Calculated properties

When those unreacted O-H bonds that were held in place (3 per cell) around the step O-H* + O-Hf(OMe)3* → (O)2Hf(OMe)2* + MeOH (earlier: Hf(OMe)4 monomer binds at O-H and loses OMe as MeOH) on amorphous SiO₂ surface model (OH coverage = 4.1 nm⁻²) (1.5 nm² surface cell) is calculated with finite-field PBEsol (remark: not checked against measurements; one small patch, and a learned potential made the glass; the product may have lower forms; each bond is taken as a local mode), the integrated molar absorption coefficient summed over their IR stretching bands (after the step, field normal to the surface) is 317 km/mol.
We ran finite-field PBEsol on those unreacted O-H bonds that were held in place (14 per cell) around the step O-SiMe3* + TiCl4 → O-TiCl3* + SiMe3Cl (earlier: SiMe3(NMe2) binds at O-H and loses NMe2 as HNMe2) on hydroxylated α-Al₂O₃(0001) surface with 15.3 bridging OH groups per nm² (1.4 nm² surface cell) (remark: not checked against measurements; the product may have lower forms; each bond is taken as a local mode) and found that its integrated molar absorption coefficient summed over their IR stretching bands (after the step, field normal to the surface) is 100 km/mol.